Computed values

Crystal  Space group  System  Theory  Remark  Result  expt.
MnSiO₃ (manganese metasilicate)  Pmma  -  B1WC  not the ground state  calculated Eg 2.2 eV  -
zinc-blende GaAs  F-43m  -  PET-MAD-S 1.6+D3(BJ) (machine-learned potential)  -  Tr(κL)/3 at 300 K 39.70 W/mK; average κL at 300 K (isotopically pure) 40.60 W/mK  thermal conductivity 0.46 W/(cm K) (high resistivity)
Tl₃AsO₄ (thallium(I) arsenate)  P6₃  -  PBEsol  -  lowest Γ-point phonon frequency excluding acoustic modes (imaginary reported as negative) 29.42 cm^-1; orientationally averaged electronic relative permittivity εr,∞ 4.722; mean long-wavelength refractive index 2.173; optical anisotropy Δn (ne − no) 0.052  -
Ag₃SO₄F  P4̄3m  -  r2SCAN  -  lowest Γ-point phonon frequency excluding acoustic modes (imaginary reported as negative) 28.58 cm^-1  -
ZrTiSn  P4/nmm  -  vdW-DF3-opt2  -  density of electronic states g(E) within roughly 0.2 eV on either side of the Fermi level 0.979 states/eV per atom  -
Sn₇Ge₆Pb₃  Pm  -  LDA  -  density of electronic states g(E) within roughly 0.4 eV on either side of the Fermi level 0.086 states/eV per atom  -
TiHfS₃Se  Cm  -  HSE06+D3(BJ)  -  calculated Eg 0.5 eV  -
LaBa₃  Cmmm  -  r2SCAN+SOC  -  density of electronic states g(E) within roughly 0.2 eV on either side of the Fermi level 1.375 states/eV per atom  -
Pb₃S₂Se  Cmcm  -  GW (G₀W₀@HSE06)  -  calculated Eg 1.5 eV  -
C₃S₂ (carbon subsulfide)  Cmce  P = 2 GPa  HSE06+D3  -  volume 19 Å³ per atom  -
RuSi (ruthenium monosilicide)  P2₁/c  -  MS1  -  density of electronic states g(E) within roughly 0.2 eV on either side of the Fermi level 0.425 states/eV per atom  -
Li₂NaSb  R3m  -  PET-OMat-S (machine-learned potential)  -  C44 5.76 GPa; Poisson's ratio (Hill) 0.201; longitudinal sound velocity vl (polycrystalline) 3.680 km/s; polycrystalline shear wave velocity 2.251 km/s; θD^el 251.6 K  -
Zr₃MgC  Pm3̄m  -  PBEsol  -  polarization-averaged intraband plasma energy 3.866 eV; mean ρ0 × λ over crystal directions 14.76 10⁻¹⁶ Ω m²; Poisson's ratio (Hill) 0.225; longitudinal sound velocity vl (polycrystalline) 6.646 km/s; polycrystalline shear wave velocity 3.961 km/s; θD^el 490.1 K  -
Rh₂ZrSr  P4/mmm  -  MS0  -  volume 20 Å³ per atom  -
KErTe2  R-3m  -  PBEsol  -  lowest Γ-point phonon frequency excluding acoustic modes (imaginary reported as negative) 87.91 cm^-1  -
Al4PAs3  Amm2  -  PBEsol  without LO-TO splitting  top zone-centre optical mode 400 cm^-1  -